HSE06 gives substitutional Hf on the In site (Hf_In) in InAl₃P₄ in #215 (ordered alloy) a nearest-neighbor Hf-P distance (charge state +1) of 2.50 angstrom, a Hf off-site displacement, q = +1 of 0.02 angstrom, a nearest-neighbor Hf-P distance (charge state 0) of 2.51 angstrom and a Hf off-site displacement, q = 0 of 0.01 angstrom.
PBEsol on HSE06 geometries gives a complex of substitutional Mg on the Al site and substitutional Be on the Al site (Mg_Al–Be_Al) in aluminum nitride (AlN) (charge -1, spin 1/2, about Cs symmetry, nucleus: Al with 4 N at 1.87 to 1.90 Å, 1.9 Å from the atom with the most spin, mean of 2 alike) (remark: the isotropic part lacks core polarization) an isotropic hyperfine parameter a for ²⁷Al of -18.8 MHz and a ²⁷Al dipolar hyperfine coupling b (A_∥ = a_iso + 2b) of 0.59 MHz.
r²SCAN+rVV10 gives La impurity replacing Hf at the 180° DW on (010) in the polar o-phase (Pca2_1) of HfO₂ (with the tetragonal pattern reversed and the polar layers in register, which is locally Pbca, at -2% biaxial strain across the polar axis, charge -1, defect at (0, 0, 0) of the non-polar parent's cell, one defect per 52 Å² of wall, wall moving with oxygen crossing the cation plane) (remark: not checked against measurements; uncorrected for its images' field, which can attract the wall) an energy barrier for the DW to step through the point defect, easy direction of motion of 0.700 eV, a domain-wall step barrier through the defect, harder direction of 0.819 eV, an overall DW propagation barrier across the defect site (easier direction) of 0.906 eV and a maximum cumulative energy rise as the domain wall passes the defect, harder direction of 0.976 eV.
r²SCAN-D4/SMD//B3LYP-D4 predicts that the aqueous cleavage of the Si-Si bond of SiHF-Si on an edge of a ten-atom cage cut from silicon and capped with H, as on a (100) face (a cluster model of silicon) by HF with H3O⁺ (3 further explicit waters, etchant at 1 mol/L, its parts already together, associative path) (remark: this method missed its lab check) has a reactant-complex free energy at 25 °C, referenced to the free reactants of 32.8 kJ mol⁻¹, a Gibbs energy of the addition intermediate at 25 °C measured from the isolated reactants of 52.1 kJ mol⁻¹, a Gibbs free energy change from the separate reactants to transition state 2 (Si–Si bond rupture with 2 H transfers) at 25 °C of 100.8 kJ mol⁻¹ and a ΔG_PC relative to isolated reactants (T = 25 °C) of -52.2 kJ mol⁻¹.
PBEsol at r²SCAN's lattice predicts that a complex of substitutional N on the O site and substitutional N on the O site (N_O–N_O) in cubic yttrium oxide (charge +2, C2 symmetry, local vibrational mode: the only one, mainly a stretch of N-N) (remark: its lab check passed, but had no case like this) has a harmonic frequency of 1429 1/cm.
r²SCAN+rVV10 gives the band of the O-H stretch of OH bonded to Si (one mode per cell) at the reacting site after the step O-H* + SiMe3(OMe) → O-SiMe2(OMe)* + CH4 on α-cristobalite SiO₂(101) surface with 4.9 single silanol groups per nm² (1.6 nm² supercell) (remark: such values missed their lab check in r2SCAN+rVV10; the product may have lower forms) a harmonic vibrational frequency of 3790 1/cm, an anharmonic wavenumber ν̃_anh (Morse approximation) of 3600 1/cm and an ω_harm (D in place of H) of 2761 1/cm.
LAK on r²SCAN geometries predicts that an H atom (neighbours In at 1.83 Å (which has 5 O); nearest O at 2.69 and 2.75 Å) at an O vacancy holding one H (charge 0; as H on metal; the missing O was bonded to 1 In, 1 Ga and 1 Zn; nearest metals Zn at 2.3 Å, Ga at 2.4 Å, In at 2.6 Å, Ga at 2.9 Å and Zn at 3.1 Å) in amorphous In-Ga-Zn oxide (In:Ga:Zn = 1:4:1) (remark: not checked against measurements; a learned potential made the glass; this form is never the stable one in HSE06) has a ¹H Fermi contact hyperfine coupling of 13.1 MHz, a ¹H hyperfine coupling tensor principal component (smallest in magnitude) of 11.6 MHz, a principal value of A(¹H) with the second-largest magnitude of 11.8 MHz and an A_max(¹H) (hyperfine principal value of largest magnitude) of 15.8 MHz.
LAK on r²SCAN geometries gives an H atom (neighbours In at 1.92 Å (which has 5 O), In at 2.01 Å (5 O); nearest O at 2.64 and 2.66 Å) at an O vacancy holding one H (charge +1; as H on metal; the missing O was bonded to 3 In and 1 Zn; nearest metals In at 2.1 Å, In at 2.2 Å, Zn at 2.6 Å, In at 2.7 Å and Zn at 2.9 Å) in a-In–Ga–Zn–O with cation ratio In:Ga:Zn = 3:1:1 (remark: such values missed their lab check, which had only other elements; a learned potential made the glass; the sign means little, as η is near 1) a C_Q (e²qQ/h) of ²H of 0.031 MHz and a η_Q of 0.91.
r2SCAN gives interstitial H in 2H-WS2 in P63/mmc (net spin 1 μB at charge 0 and 0 μB at charge -1) (remark: such energies were too low in their lab check) a vertical emission energy for radiative capture of an electron by the defect in charge state 0 of 0.10 eV, a vertical defect-to-conduction-band transition energy, initial charge -1 of 0.29 eV, a vertical PL energy, valence band hole captured by the defect at q = -1 of 0.80 eV and a vertical photoionisation energy for hole release from charge state 0 of 0.99 eV.
HSE06 on r²SCAN geometries predicts that an O atom (bonded to 1 In and 3 Zn; 2.32 Å from the defect) at an O vacancy with one H 2.7 Å away (charge -1; as H on metal; the missing O was bonded to 1 In and 3 Zn; the metals nearest to the vacant site are In at 1.4 Å, Zn at 2.2 Å, Zn at 2.4 Å, Zn at 3.0 Å and In at 3.2 Å) in non-crystalline InGaZnO₄ (remark: such values missed their lab check; a learned potential made the glass; metals trap two of the electrons, and in HSE06 such forms are almost never as stable as charge +1; includes a lasting rearrangement of the glass) has a ¹⁷O quadrupole coupling constant (C_Q) of -2.69 MHz.
DD-PBE0 on HSE06 geometries gives a complex of substitutional Ta on the Zr site and substitutional Sr on the Zr site (Ta_Zr–Sr_Zr) in monoclinic zirconia in #14 (q = -2, S = 1/2, approximately C1 symmetry) a net unpaired spin on all oxygen atoms combined of 0.25 electrons, a net unpaired spin on all strontium atoms combined of 0.00 electrons, a net unpaired spin on all tantalum atoms combined of 0.62 electrons and a net unpaired spin on all zirconium atoms combined of 0.13 electrons.
LDA gives polar o-Hf₀.₇₅Zr₀.₂₅O₂ with 6.25% of the cations replaced by Si (zero external stress, single Hf₂₃Zr₇Si₂O₆₄ SQS cell, concerted ferroelectric switching by O migration across the cation layers via Pbcm) (remark: not checked against measurements) a polarization switching barrier of 186.2 meV per formula unit, a reaction energy of polarization switching, E_final − E_initial, without dopant rearrangement of -0.4 meV per formula unit and a P_s = ΔP/2 along the c axis of 79.3 μC cm⁻².
DD-r²SCAN gives a complex of a Ga vacancy and substitutional S on the As site (V_Ga–S_As) in gallium arsenide (GaAs) (total spin moment of 2 μB in the 0 charge state and 1 μB in the -1 charge state) (remark: the spin is unsure; such values missed their lab check) a vertical emission energy for radiative capture of an electron by the defect in charge state 0 of 0.97 eV and a vertical photoionisation energy for hole release from charge state 0 of 0.38 eV.
DD-PBE0 on r²SCAN geometries gives interstitial Mo in a-SiN:H with 20 at.% H (net charge 0, mean of the cells) (remark: not checked against measurements; the glass is a bond-switching model; a lower path may be missing; the glass settles at the lowest site, which raises the barrier; may be too low, as a lower state was found) a barrier to diffuse 10 Å from its lowest-energy site of 3.29 eV.
r2SCAN predicts that an As–As bonded As dangling bond with two further Ga back-bonds, close to the Al₂O₃-on-As-terminated GaAs(001) interface (1.6 Å into the GaAs from interface 2, the lower As-terminated (001) face of GaAs against Al2O3, total charge 0, reaction: As-H + H2O → As-OH + H2) (remark: one path at one site in one model; an end point may not be fully relaxed; the path dips below its start; not checked against measurements) has a reaction energy, ΔE of 0.46 eV.
HSE06 predicts that a complex of substitutional Sn on the Hf site and substitutional La on the Hf site (Sn_Hf–La_Hf) in m-hafnium oxide (charge 0, spin 1/2, about C1 symmetry, nucleus: O with 1 Sn at 2.00 Å, 1 Hf at 2.09 Å, 1 O at 2.14 Å and 1 La at 2.41 Å, 2.14 Å from the atom with the most spin) has a ¹⁷O HFC principal value A_ii (lowest in magnitude) of 6.96 MHz, an intermediate-magnitude principal value of the ¹⁷O hyperfine tensor of 7.77 MHz, a principal component of A(¹⁷O) with the largest absolute value of -178 MHz and a core-polarization contribution to the ¹⁷O isotropic hyperfine coupling constant of 53.2 MHz.
HSE06 predicts that an O vacancy with added F near the interface of nitrided SiO2 on the polar faces of 4H-SiC (C-face (0001̄) 4H-SiC/nitrided a-SiO₂ interface 2, 0.6 Å on the SiO₂ side) (remark: one site in one model; its depth differs with its charge) has a net magnetic moment (spin only) in charge state 0 of 1 Bohr magnetons, a distance from the F atom to its nearest bonded neighbor, Si, in the 0 charge state of 1.584 angstrom, an IAO charge on the fluorine atom (q = 0) of -0.54 e and a largest atomic Hirshfeld spin population, on C, charge state 0 of 0.64 Bohr magnetons.
r2SCAN gives the recoil ejection of H from the surface of clean Si(100)-p(2×2) buckled-dimer surface after addition of 0.8 HBr per nm² (H atom 0.63 Å below the topmost atom, with 1 H-Si bond to the surface, recoil along the outward surface normal, 1.18 nm² cell, 0 K) an initial length of the H–Si bond to the surface of 1.49 angstrom and an initial Bader charge of the H recoil atom of -0.60 e.
DD-RSH-CAM predicts that substitutional Re on the Ce site (Re_Ce) in ceria (CeO₂) (remark: spin-orbit coupling matters here, and is left out; less sure for a partly filled d or f shell; r2SCAN misplaces the host's 4f levels) has a triple donor level (3+/2+) above E_v of 2.70 eV, a triple donor level (3+/2+) below E_c of 2.43 eV, a double donor level (2+/1+) above E_v of 3.04 eV and a double donor level (2+/1+) below E_c of 2.10 eV.
r²SCAN-D4//ωB97X-D3(BJ) predicts that the gas-phase dissociative ionization e⁻ + Ru(vtms)(CO)4 → Ru(vtms)(CO)3⁺ + CO + 2 e⁻ (vtms: vinyltrimethylsilane) (remark: not checked against measurements) has a thermodynamic energy threshold E_thr at 0 K of 8.59 eV.
LAK on r²SCAN geometries predicts that a Ga atom (neighbours O at 1.80, 1.81, 1.82 and 1.84 Å; nearest metal Zn at 3.01 Å; 3.75 Å from the defect) at an O vacancy (charge +2; the missing O was bonded to 1 In and 2 Ga; nearest metals In at 2.2 Å, Ga at 2.4 Å, Ga at 3.2 Å, In at 3.7 Å and Ga at 3.8 Å) in amorphous In-Ga-Zn oxide (In:Ga:Zn = 3:2:1) (remark: such values missed their lab check; a learned potential made the glass) has a ⁷¹Ga quadrupolar coupling constant C_Q of -10.3 MHz and a η_Q of 0.74.
HSE06 predicts that Si on Al's site near the interface of amorphous Al2O3 on amorphous SiO2 (4.9 Å into the amorphous Al2O3 from interface 2, at a site bonded to 5 O) (remark: one site in one model; the glass itself may hold the carrier; includes a wider rearrangement of the stack; not converged with the cell's size; this method missed its lab check) has a (+1/-1) charge transition level above the VBM of amorphous Al₂O₃ of 4.78 eV, a thermodynamic transition level (+1/-1), energy below the conduction band minimum of amorphous Al₂O₃ of 0.66 eV, a (+1/-1) charge transition level above the VBM of amorphous SiO₂ of 5.27 eV and a thermodynamic transition level (+1/-1), energy below the conduction band minimum of amorphous SiO₂ of 2.20 eV.
r2SCAN gives wurtzite GaN co-doped with Zn (37.5% of cation sites) and W (12.5% of cation sites) (0 GPa, one Ga₂₄Zn₁₈W₆N₄₈ quasirandom supercell, spatially uniform +P to −P switching through P6_3/mmc) (remark: not checked against measurements; a structure has almost no gap, so the k-mesh may be too coarse; an electronic state is unsure) a polarization switching barrier of 227.8 meV per formula unit and a reaction energy of polarization switching, E_final − E_initial, without dopant rearrangement of 12.0 meV per formula unit.
HSE06 on r²SCAN geometries gives a Zn atom (bonded to 3 O and 1 H; to 5 O without the defect; 1.74 Å from the defect) at an O vacancy with one H 3.5 Å away (charge -1; as H on metal; the missing O was bonded to 1 In and 3 Zn; the metals nearest to the vacant site are Zn at 1.5 Å, Zn at 2.0 Å, Zn at 2.1 Å, In at 2.1 Å and In at 3.5 Å) in amorphous In-Zn-O with In:Zn = 1:3 (remark: such values missed their lab check; a learned potential made the glass; it may ionize in a larger cell; metals trap two of the electrons, and in HSE06 such forms are almost never as stable as charge +1) a QCC C_Q for Zn-67 of -16.0 MHz.
r2SCAN gives an O atom (bonded to 3 In and 1 Zn at 2.10 to 2.18 Å) in amorphous In-Zn-O with In:Zn = 5:1 (quenched, defect-free, sample ID 7) (remark: such values missed their lab check; a learned potential made the glass) a ¹⁷O quadrupole coupling constant (C_Q) of -2.32 MHz and a η_Q of 0.86.
RPBE//rev-vdW-DF2 gives the reaction 3 HfCpCl3(g) + 11/2 (CH3)2NNH2(g) → Hf3N4(s) + 3 CpH(g) + 11/2 CH3NCH2(g) + 3/2 H2(g) + 1/2 N2(g) + 9 HCl(g) + 1/2 NH3(g) (remark: this method missed its lab check, putting depositions too far uphill) a ZPE-uncorrected reaction energy (electronic energies only) of 7.36 eV, a ΔG at 200 °C with each gas at 1 bar of -2.12 eV, a ΔG at 300 °C with each gas at 1 bar of -3.69 eV and a ΔG at 400 °C with each gas at 1 bar of -5.27 eV.
PBEsol + harmonic transition-state theory on rescaled r²SCAN geometries and vibrations gives He migration by the interstitial mechanism in Mo3Si in Pm-3n (under 1 bar of He, as if the solution stayed dilute and no compound formed) (remark: not checked against measurements) a base-10 logarithm of the permeability in atoms per meter per second at 100 °C of -60.9, a base-10 logarithm of the permeability in atoms per meter per second at 400 °C of -26.6 and a base-10 logarithm of the permeability in atoms per meter per second at 800 °C of -10.7.
PBEsol gives bulk diffusion of H in Ir (remark: the same calculation in r2SCAN missed its lab check) an E_m of interstitial H of 0.43 eV.
rev-vdW-DF2 gives the reaction MoCp2* + H* → Mo(Cp)* + CpH* on Si-terminated Mo5Si3(110) (remark: the saddle is only one stage's, and another may be higher; the barrier may be far too high, as the path may not begin at the reactant's lowest pose; DFT didn't follow the whole path; the saddle is mainly another motion than the bond's breaking) a length of the breaking Mo-C bond in the transition state of 2.28 angstrom, a C-H bond length in the transition state (forming bond) of 1.10 angstrom, an imaginary frequency of the transition state (magnitude, rigid slab) of 42 1/cm, a Bader charge on the adsorbate in the transition state (net) of -0.16 e and a ΔE_ZPE‡ for the forward reaction of 0.09 eV.
PBEsol on r²SCAN geometries gives substitutional Pd on the Ta site (Pd_Ta) in tantalum disilicide (TaSi₂) in #180 (Δμ_i ≤ 0 and vacancy E_f ≥ 0 as the only bounds on the rich limits, no limits from other compounds) (remark: not checked against measurements) a Pd impurity formation energy in the Ta-rich limit, referenced to bulk Pd of 1.81 eV and a Pd impurity formation energy in the Si-rich limit, referenced to bulk Pd of 0.06 eV.
HSE06 gives Ni on Al's site in rhombohedral LaAlO3 in R-3c (in its lowest form at each charge) (remark: rough, as the host's stress is far from linear; the supercell may bias an open shell's anisotropy; not checked against measurements) an algebraically smallest eigenvalue of P_ij, the elastic dipole tensor, in the -1 charge state with E_F at the valence-band edge (positive if the crystal expands) of 8.3 eV, an intermediate principal component of the defect elastic dipole in charge state -1, Fermi energy at the valence-band maximum, positive for a defect that expands the host of 9.9 eV and a largest elastic dipole eigenvalue at charge -1, Fermi energy at the valence-band maximum (positive if the lattice expands) of 9.9 eV.
r²SCAN ΔSCF on r²SCAN+rVV10 geometries gives an O atom (bonded to O, and to Ga and In of the surface) of intact adsorbed O2 on clean In₀.₅Ga₀.₅As(110) (θ = 0.69 nm⁻²) (remark: not checked against measurements; the alloy is an ordered stand-in; a bond of the surface opens; less sure, as electrons probably drifted into a level that the hole pulls down) an O 1s core-level shift with respect to O bound to 2 H atoms in gaseous H₂O of -3.66 eV and a final-state component ΔE_final of the O 1s shift from O bonded to 2 H in H₂O gas of -5.37 eV.